fcc Cu Σ5 (001) twist grain boundary containing H (1 solute atom per 0.64 nm²) was studied in RPBE (remark: only its sign in r2SCAN was checked against measurements), where its Rice-Wang strengthening energy per solute atom (positive = strengthening, negative = embrittling), solute in its most stable site on either fracture surface equals -0.43 eV.

Within HSE06-D3(BJ)//r2SCAN+rVV10, (dimethylamino)trimethylsilane adsorbed on Si(110) at 1 ML H coverage (one H on every top-layer Si) (surface cell area 1.25 nm²) (remark: not checked against measurements) is found to have an E_ads of the molecule (negative = bound) of -0.53 eV.

GaMe3 adsorbed on bare NiSi(010), in the setting Pnma, whose b is the shortest axis (coverage 0.89 per nm², intact) was studied in r2SCAN+rVV10 (remark: the thin slab distorts; the surface is metastable, as it has a lower form; at best metastable, as a reacted form is lower in r2SCAN+rVV10), where its minimum Ga-Ni distance between adsorbate Ga and surface Ni equals 2.50 angstrom, its minimum C-Ni distance between adsorbate C and surface Ni equals 2.10 angstrom, its largest Δd(Ga-C) on adsorption equals 0.257 angstrom and its largest Δd(C-H) on adsorption equals 0.011 angstrom.

The reaction Si-C + NH3 → Si-NH2 + H-C of one molecule with one Si-C bond in hydrogenated amorphous silicon carbonitride (SiCN:H) with 39% H (modelled as Si36N22C28H54) (at one 1.96 Å bond picked for a low transition state, with the attacked Si bonded to 1 N and 3 C, and the leaving C to 1 H and 3 Si at angles of 102°, 111° and 121° to the bond) was studied in r2SCAN+rVV10 (remark: barely checked against measurements; the glass is a bond-switching model; probably about 0.2 eV too low, to judge by coupled cluster on molecules), where its energy of the transition state with respect to the separated reactants (free molecule and glass) equals 0.50 eV and its activation barrier ΔE‡ referenced to the molecule's most stable precursor state at the bond equals 0.88 eV.

monoclinic (P21/c) ZrO2 with Ba on 9.38% of the cation sites and compensating vacancies on 4.69% of the O sites (stress-free, one quasi-random Zr29Ba3O61 cell) was studied in r2SCAN+rVV10, where its effective CN of Ba equals 6.5, its mean bond length of barium atoms equals 2.587 angstrom, its effective CN of Zr equals 6.3, its mean bond length of zirconium atoms equals 2.133 angstrom, its effective CN of O equals 3.1 and its mean bond length of oxygen atoms equals 2.136 angstrom.

A Cl atom (bonded to 3 Mo of the surface; one of 3 alike) of the adsorbed product of the step TiCl2* → TiCl* + Cl* (earlier: TiCl4 dissociates at its bond to Cl, then the fragment gives Cl to the face) on pristine Mo(110) (surface coverage 0.89 nm⁻²) was studied in r2SCAN on r2SCAN+rVV10 geometries (remark: the product may have lower forms), where its atoms-in-molecules (AIM) charge on Cl in the ground state equals -0.65 e, its Bader atomic charge q(Cl) in the core-hole final state, hole charge counted equals -0.12 e, its Bader electrons gained by the adsorbate upon core-hole creation (overestimates the charge transfer) equals 0.52 and its range of initial-state Cl 2p3/2 core-level shifts among like atoms (max − min) equals 0.07 eV.

Within PBE0-D3(BJ)/SMD//B3LYP-D4, HF-induced splitting of Si(OH)3-OSi(OH)3 (SiO2 model cluster) at its Si–O bond with H3O⁺ as co-reactant under aqueous conditions (3 extra explicit H2O, [preassociated etchant] = 1 M, associative mechanism) (remark: this method missed its lab check; the change with temperature is unreliable) is found to have a decadic logarithm of the Eyring–Polanyi rate per bond in s⁻¹ at 80 °C with the pre-formed etchant complex at 1 mol dm⁻³ of 2.4.

Within r2SCAN-D4//PBE0-D3(BJ), the gas-phase reaction Sc(NEtMe)3 + H2O → Sc(NEtMe)2(OH) + HNEtMe (remark: not checked against measurements) is found to have a ΔH_rxn at 298 K of -70.7 kJ/mol.

Within ωB97M-V/SMD//B3LYP-D4, the aqueous cleavage of the Si-N bond of Si(OH)3-NHSi(CH3)3 (a cluster model of SiCN) by acid hydrolysis with H3O⁺ (3 further explicit waters, etchant at 1 mol/L, associative path) (remark: this method missed its lab check) is found to have a relative electronic energy of the pre-reactive complex (separated reactants set to zero) of -73.7 kJ/mol, a ΔEel(separated reactants → intermediate adduct) of -73.0 kJ/mol, an electronic energy change from the separated reactants to the second transition state, in which the Si–N bond is cleaved and 2 H transfers take place of -33.8 kJ/mol and an electronic energy change from the isolated reactants to the product complex of -130.4 kJ/mol.

Within rev-vdW-DF2, SiH3OC(CH3)(CHC(CH3)(O))(ads) → SiH2OC(CH3)(CHC(CH3)(O))(ads) + H(ads) on CoSi2(111) (Si-terminated) (remark: this method missed its lab check; the saddle is mainly another motion than the bond's breaking) is found to have a transition-state level on the energy profile, with the gas-phase reactant as zero of -0.87 eV.

Within HSE06, an Os substitutional on In in c-diindium trioxide (lowest-energy configuration for each charge state) (remark: the supercell may bias an open shell's anisotropy; its two charges lie on unlike sites or axes; not checked against measurements) is found to have a thermodynamic transition level ε(+3/+2) relative to the valence band maximum at a hydrostatic volumetric strain of -1.5% of 0.541 eV, a thermodynamic transition level ε(+3/+2) relative to the valence band maximum at a hydrostatic volumetric strain of +1.5% of 0.666 eV, a charge transition level ε(+3/+2) relative to the VBM at -2% biaxial strain in the (001) plane, most favorable defect orientation of 0.523 eV, a charge transition level ε(+3/+2) relative to the VBM at +2% biaxial strain in the (001) plane, most favorable defect orientation of 0.699 eV, an ε(+3/+2) − E_VBM for the lowest-energy orientation under [110] uniaxial stress at -1% strain of 0.576 eV and an ε(+3/+2) − E_VBM for the lowest-energy orientation under [110] uniaxial stress at +1% strain of 0.616 eV.

a single gas-phase pair of neutral Ir and Hg atoms (lowest-energy state found, with respect to the isolated atoms) was studied in scalar-relativistic Hartree-Fock (remark: not checked against measurements; lacks spin-orbit coupling, which matters here), where its interaction energy at a separation of 1.2 Å equals 146.8 eV, its interaction energy at a separation of 1.3 Å equals 97.26 eV, its interaction energy at a separation of 1.4 Å equals 65.45 eV, its interaction energy at a separation of 1.5 Å equals 44.30 eV, its interaction energy at a separation of 1.6 Å equals 30.12 eV and its interaction energy at a separation of 1.8 Å equals 13.78 eV.

a cluster of 6 Co atoms on the bare monoclinic HfO2(-111) surface (most stable structure located, not reacted with the substrate) was studied in rev-vdW-DF2 (remark: the same calculation in r2SCAN+rVV10 missed its lab check; rests on an intact structure that is metastable against reacting with the surface; a cluster changed between flat and heaped in this method; the flat form isn't level), where its island binding energy per atom with respect to well-separated adatoms (> 0 if bound) equals 1.67 eV and its energy to remove one atom from the cluster as an isolated adatom equals 2.29 eV.

the Ti(NH)Br3 adsorbate on the N/Ti-terminated TiN(100) facet was studied in r2SCAN+rVV10//rev-vdW-DF2 (remark: the same calculation in rev-vdW-DF2 missed its lab check), where its formation energy ΔEf with respect to solid titanium and gaseous HBr, NH3 and H2 equals -8.26 eV.

The reaction TiCl4 → TiCl3* + Cl* (dissociative adsorption) on bare Rh(111) (0.99 nm² cell) was studied in rev-vdW-DF2//r2SCAN+rVV10 (remark: r2SCAN+rVV10 missed its lab check on barriers; its electronic state is in doubt; r2SCAN+rVV10's magnetism here may be an artefact), where its barrier height referenced to the adsorbed state equals 0.14 eV, its ΔETS with reactants at infinite separation as reference equals -2.20 eV, its reverse barrier height Eb,rev equals 0.23 eV and its overall barrier height, largest energy difference between any state and a later, higher one equals 0.14 eV.

the aqueous-phase attack of the OH⁻ ion that cleaves the Si–N bond of Si(NHSiH3)(OH)2-NHSiH3 (a cluster representing silicon nitride) (with 3 extra explicit water molecules and 1 M etchant, via an associative route) was studied in B3LYP-D4/C-PCM (remark: this method missed its lab check; ωB97M-V's Si-N barriers are far below those from measured etch rates), where its G(top) − G(bottom) at 25 °C for the two points that set the ωB97M-V barrier equals 77.8 kJ/mol.

A Ga atom (bonded to 4 O at 1.80 to 1.93 Å) in In-Ga-Zn oxide (amorphous, 1:4:1 metal atomic ratio) (quenched sample no. 2, free of defects) was studied in r2SCAN with semicore states (remark: such values missed their lab check; a learned potential made the glass), where its NQCC C_Q for Ga-71 equals 16.3 MHz.

Cu occupying an interstitial site at an APB on the (110) plane of aluminium arsenide (AlAs) (F-43m) (with an in-plane translation away from the ideal structure, q = +1) was studied in PBEsol on r2SCAN geometries (remark: not checked against measurements), where its segregation energy at the lowest-energy site in the fault (negative = bound) equals -0.122 eV.

Within ωB97M-V//ωB97X-D3(BJ), the product complex for the gas-phase ligand-exchange reaction SiHCl3 + Al(C2H5)3 → SiHCl2CH2CH3 + Al(C2H5)2Cl (spin multiplicity 1) (remark: not checked against measurements) is found to have an enthalpy at 298 K with respect to the infinitely separated reactants of -148.6 kJ/mol.

Within r2SCAN on r2SCAN+rVV10 geometries, a Cl atom (bonded to Al, and to Al of the surface) of intact adsorbed AlMe2Cl on pristine NiAl(110) (surface coverage 1.08 nm⁻²) is found to have an atoms-in-molecules (AIM) charge on Cl in the ground state of -0.86 e, a Bader atomic charge q(Cl) in the core-hole final state, hole charge counted of -0.14 e and a Bader electrons gained by the adsorbate upon core-hole creation (overestimates the charge transfer) of 0.36.

One Kr atom in hydrogenated amorphous silicon carbonitride (a-SiCN:H, 21 at.% H, Si46N32C26H28 cell) (most stable location in one simulation box, center-to-nearest-atom distance in undisturbed glass: 2.36 Å, shortest contact: Kr···H 2.42 Å) was studied in r2SCAN on r2SCAN+rVV10 geometries (remark: not checked against measurements; the glass is a bond-switching model; bonds of the glass change; counted from a lower form of the glass), where its E_sol (vs. free gas, < 0 if bound) equals 0.04 eV.

Al(CH3)3F* + RuOF3* → Al(CH3)2F* + RuO(CH3)F3* on Ru(0001) was studied in harmonic transition-state theory on r2SCAN+rVV10//rev-vdW-DF2 (remark: the same calculation in rev-vdW-DF2 missed its lab check on barriers; a bond is so stretched that an adsorbate may be little more than its pieces; a pose with a barely broken bond is lower; the barrier may be far too high, as the path may not begin at the reactant's lowest pose; the path may not begin at the reactant's pose; only an estimate, as no saddle converged; a reactant or product has no intact minimum), where its log10 of the forward rate constant in s⁻¹ at 200 °C, per site at unit coverages equals -10.8, its log10 of the forward rate constant in s⁻¹ at 300 °C, per site at unit coverages equals -6.4 and its log10 of the forward rate constant in s⁻¹ at 400 °C, per site at unit coverages equals -3.3.

polar orthorhombic (Pca21) HfO2 with Ce on 12.5% of the cation sites ((111) film at +2% biaxial strain, one quasi-random Hf28Ce4O64 cell, single domain, axis 1 the long one and 3 along the polarization as counted from fluorite) was studied in r2SCAN+rVV10 (remark: not checked against measurements), where its elastic modulus C11 equals 294 GPa, its elastic modulus C22 equals 377 GPa, its elastic modulus C33 equals 371 GPa, its elastic modulus C23 equals 122 GPa, its elastic modulus C13 equals 84 GPa and its elastic modulus C12 equals 112 GPa.

Within HSE06, a Zr substitutional on Ga in GaAl7N8 (Cm) (ordered phase of the alloy) is found to have a minimum Zr–N interatomic distance in charge state +1 of 2.03 angstrom, an off-center distance of the Zr dopant, charge state +1 of 0.07 angstrom, a minimum Zr–N interatomic distance in charge state 0 of 2.04 angstrom, an off-center distance of the Zr dopant, charge state 0 of 0.23 angstrom, a minimum Zr–N interatomic distance in charge state -1 of 2.13 angstrom and an off-center distance of the Zr dopant, charge state -1 of 0.37 angstrom.

Within LAK ΔSCF on r2SCAN geometries, a Ga atom (with a share of the trapped electrons; neighbours O at 1.85, 1.88 and 1.91 Å; nearest metal Zn at 2.72 Å; 1.71 Å from the defect) at an O vacancy (charge 0; the missing O was bonded to 1 In, 1 Ga and 2 Zn; nearest metals Ga at 1.7 Å, Zn at 1.8 Å, Zn at 1.9 Å, In at 2.6 Å and Ga at 3.3 Å) in In-Ga-Zn oxide (amorphous, 3:1:2 metal atomic ratio) (remark: not checked against measurements; a learned potential made the glass) is found to have a core-electron binding energy shift ΔCEBE of Ga 2p from the Ga mean in the defect-free film of -0.14 eV.

Within rev-vdW-DF2, a parallel bilayer of MoSi2N4 in AbBcBbA BcCaCcB stacking (sites lettered from the bottom, anions in capitals) (remark: not checked against measurements; sensitive to the choice of valence shells) is found to have an interlayer spacing d (between the facing atomic planes) of 2.996 angstrom.

Within DD-r2SCAN, a S substitutional on O in quartz (silicon(IV) oxide) (P3221) (lowest-energy configuration for each charge state) (remark: the supercell may bias an open shell's anisotropy; not checked against measurements) is found to have a change in formation energy per unit tensile biaxial strain in the (001) plane for charge state +1 with the Fermi level at the valence band maximum of -50 meV/%, a lowest slope of formation energy vs. tensile strain among defect orientations, uniaxial stress along [100], charge +1, Fermi level at the valence band maximum of -50 meV/% and a maximum strain derivative of the defect formation energy over orientations, uniaxial tension along [100], charge state +1, Fermi level at the VBM of -4 meV/%.

Within HSE06-D3(BJ)//r2SCAN+rVV10, the reaction GeH4(g) → GeH3* + H* (dissociative adsorption; GeH3 goes to the N atom and H to the Ga atom) at two bonded surface atoms (bare Ga and bare N) on clean (10-10)-oriented GaN surface (1.32 nm² supercell) (remark: r2SCAN+rVV10 missed its lab check on barriers) is found to have a barrier height referenced to the adsorbed state of 0.35 eV, a ΔETS with reactants at infinite separation as reference of -0.19 eV, a reverse barrier height Eb,rev of 1.98 eV and an overall barrier height, largest energy difference between any state and a later, higher one of 0.35 eV.

Within transition-state theory on r2SCAN+rVV10, the reaction [CH3S]* + Mo(CO)6 → [CH3S]Mo(CO)5* + CO at a full inhibitor layer of methanethiol (bound by MeSH → CH3S* + ½ H2; 8.1 per nm²) on bare W(110) (1.48 nm² cell, gas at 10 Pa) (remark: not checked against measurements; a higher saddle may lie on the way; a product has no bond to the surface, and might desorb; from a constrained structure, not a true saddle; with estimated vibrations) is found to have a log10(net TOF / s⁻¹) at 150 °C, without competing reactions of -32.3, a log10(net TOF / s⁻¹) at 250 °C, without competing reactions of -26.7 and a log10(net TOF / s⁻¹) at 350 °C, without competing reactions of -22.8.

the H-loss step N(CH3)2* → CH3NCH2* + H* on the ScSi(010) slab (Sc/Si-terminated, bulk cell edges c < a < b) was studied in RPBE//rev-vdW-DF2 (remark: not checked against measurements; the program warned about an electronic state), where its reaction energy relative to isolated adsorbed species, without coadsorbate interactions equals 0.30 eV.

the product complex of the gas-phase reaction Al(CH3CH(CH3)O)(CH3)2 + SiCl(OSiH3)3 → Al(CH3)2Cl + Si(OSiH3)3(OCH(CH3)2) (singlet; second reactant: a molecular model of a chloride; surface modeled: silica) was studied in ωB97X-D3(BJ), where its entropy change from the isolated reactants at 298 K and 1 bar equals -254.0 J/(mol K) and its Hirshfeld fragment charge (first reactant) equals 0.09 e.

Within RPBE//PBE0-D3(BJ), the gas-phase reaction Si3H8 → SiH3SiH + SiH4 is found to have a ΔrH(298 K) of 213.5 kJ/mol.